DFT results

LaPaN2Se (I4mm) by DFT (r2SCAN) → electron mass (in the ab plane) 2.7 m_e, electron mass (along c) 0.92 m_e
CoSBr (Pmmn) by r²SCAN+rVV10 shifted to the HSE06 gap → refractive index at long wavelengths 3.56, electronic permittivity 12.7, birefringence at long wavelengths 1.976, birefringence at 589 nm 0.490, onset of direct absorption at 1 per μm 1.31 eV, calculated onset above band gap 0.17 eV
K2U3TaO12 (#12) by r²SCAN+U → net moment 0.00 μB/atom
Rb3Ca2PuO6 (#12) by r²SCAN+U → electrons per atom (filled shells, Rb 4p) 5.9, band centre from the valence band top (filled shells, Rb 4p) -10.61 eV, electrons per atom (filled shells, Pu 6d) 1.6, band centre from the valence band top (filled shells, Pu 6d) -2.70 eV, electrons per atom (filled shells, Pu 5f) 4.6, band centre from the valence band top (filled shells, Pu 5f) -1.46 eV